DFT results

| Crystal | Case | Functional | Remark | Result |
|---|---|---|---|---|
| GeH4 adsorbed on fluorinated monoclinic ZrO2(-111), with 18.0 F per nm² | coverage 0.75 per nm², intact | r2SCAN+rVV10 | the surface is metastable, as it has a lower form | minimum H-Zr distance between adsorbate H and surface Zr 2.44 Å; largest change in germanium-hydrogen bond length on adsorption 0.024 Å |
| two-atom system of uncharged Kr and Cd in free space | head-on approach along the lowest potential curve found, at the stated c.m. energy | scalar-relativistic r2SCAN | not checked against measurements | r_min at 1000 eV 0.671 Å; r_min at 3000 eV 0.4734 Å |
| perovskite SrTiO3 with 5 Hf for Ti in 8 formula units | one quasi-random cell, stress-free, space group P1, pseudocubic axes a ≤ b ≤ c, single domain at 0 K and fixed strain | r2SCAN+rVV10 with PBEsol's Born charges and ε∞ | not checked against measurements; the cell is polar, so this may be a frozen ferroelectric's response; omits the quantum motion that keeps real SrTiO3 non-polar | dielectric constant along c between fields of ±1 MV/cm 49.4; electric polarisation induced by a 1 MV/cm field in the less polarisable sense of the c axis 4.28 μC cm⁻²; volumetric energy density stored at a c-axis bias of 1 MV/cm of the stiffer polarity 2.14 J/cm³; polarization change ΔP from 0 to 1 MV/cm along the softer of the ±c directions 4.29 μC cm⁻²; energy storage density at 1 MV/cm in the softer direction along the c axis 2.14 J/cm³ |
| mixed H/I-terminated Ge(111), made from the one-H-per-top-Ge-atom surface by replacing 2.4 H per nm² with I | cell area 1.25 nm² | r2SCAN+rVV10 | - | number of broken back bonds per cell 0.0 |
| non-crystalline Ga2O3 | O atom (neighbours Ga at 1.85 Å (which has 4 O), Ga at 1.89 Å (4 O), Ga at 2.05 Å (5 O); 3.57 Å from the defect) at an O vacancy (charge 0; the missing O was bonded to 2 Ga; nearest metals Ga at 1.3 Å, Ga at 1.6 Å, Ga at 3.0 Å, Ga at 3.5 Å and Ga at 3.7 Å), smeared by 1 eV, energy axis anchored to the peak position measured for ZnO | LAK with a full core hole on r2SCAN geometries | not checked against measurements; a learned potential made the glass; includes a lasting rearrangement of the glass | O K-edge absorption cross section at the 1st of 4 peaks 1.16 Mb; O K-edge absorption cross section at the 2nd of 4 peaks 0.86 Mb; oxygen K-edge X-ray absorption cross section at peak 3 of 4 0.90 Mb; O K-edge NEXAFS peak height (absolute cross section, 4th of 4 peaks) 0.34 Mb |
| two-atom system of uncharged Cl and Zn in free space | vs. E_cm, classical scattering on the repulsive part of V(r), lowest state found | scalar-relativistic PBE0 | not checked against measurements | MTCS at 100 eV 3.19 Å²; MTCS at 300 eV 1.87 Å²; MTCS at 1000 eV 0.985 Å²; MTCS at 3000 eV 0.470 Å² |
| SiH4* → SiH3* + H* on Mo(110) already carrying 10.7 × 10¹⁴ Si adatoms/cm² | A = 1.12 nm² | rev-vdW-DF2 | this method missed its lab check on clean surfaces' barriers | reaction barrier measured from the adsorbed reactant 0.29 eV; activation energy of the reverse reaction from the separately adsorbed products 1.30 eV; TS energy vs. gas-phase reactant 0.04 eV |
| bare tungsten(110) | reaction Hf(NMe2)4 → C8H23HfN4* + H* (by C-H scission; Hf(NMe2)4 = tetrakis(dimethylamido)hafnium) at a full inhibitor layer of trimethoxy(propyl)silane (bound by Si(nPr)(OMe)3 → SiC5H13O2* + CH2O* + ½ H2; 2.0 per nm²), surface cell area 1.48 nm², p = 10 Pa | transition-state theory on optB88-vdW//r2SCAN+rVV10 | not checked against measurements; an unconfirmed saddle; assumes that the H is carried off; the inhibitors move aside, over an unknown barrier; with estimated vibrations | log10 of net reaction events per site per second at 150 °C, disregarding competing reactions -10.7; log10 of net reaction events per site per second at 250 °C, disregarding competing reactions -10.0; log10 of net reaction events per site per second at 350 °C, disregarding competing reactions -9.4 |